First-principles data

transition-state theory on ωB97M-V//r2SCAN+rVV10 predicts that the reaction O-H* + HfI4 → O-HfI3* + HI at a full inhibitor layer of acetic acid (bound by AcOH + OH* → C2H3O2* + H2O; 3.4 per nm²), less one molecule per cell, on amorphous SiO$_2$ with 4.1 OH per 100 Å² of surface (cell footprint 1.45 nm², gas pressure set to 10 Pa) (remark: not checked against measurements; an unconfirmed saddle; one patch of a glass that a learned potential made; the slab has a lower form; with estimated vibrations) has an Arrhenius activation energy at 250 °C, relative to the adsorbed state of 0.75 eV, a log10 of the forward rate constant from the adsorbed state (s⁻¹) at 250 °C of 5.9, a lg(k$_{rev}$/s⁻¹), T = 250 °C of 8.2 and a log10 of the probability of reaction per gas-surface collision at 250 °C of 0.0.